crystal  space group  system  functional  cleavage energy [J/m2]
MoReS4  No. 6  ultrathin sheet, 1 layer  rev-vdW-DF2  0.46
GaTeCl  No. 58  ultrathin sheet, 2 layers  PET-MAD-S 1.6+D3(BJ) (machine-learned potential)  0.24
1T-SnSe2  P-3m1  sheet, 2 layers  PBEsol+D3  0.42
carbon  No. 166  ultrathin sheet, 1 layer  rev-vdW-DF2  0.32